Calculated properties

Formula & Case & Theory & Remark & Electron affinity [eV] \\
\hline
BiSbTe3 & two-dimensional (2D) nanosheet & SCAN & - & 4.37 \\
ZrSnS2Se2 & sheet, -1% uniaxial strain along a shortest lattice vector & LAK & doubtful & 6.17 \\
GeTe & two-dimensional (2D) nanosheet & LDA & - & 3.61 \\
GeSb2SeTe3 & two-dimensional (2D) nanosheet, isotropic in-plane strain of +2% & optB88-vdW & doubtful & 4.52 \\